Hf2RhAl3 [R-3m] / LDA / density of states within about 0.4 eV of the Fermi level 0.779 states/eV per atom